DFT results

MnZr15Si16 (C2) / DFT (LDA) / bulk modulus: 154 GPa
CdAg2GeTe4 (I-4) / r²SCAN+rVV10 / bulk modulus: 46 GPa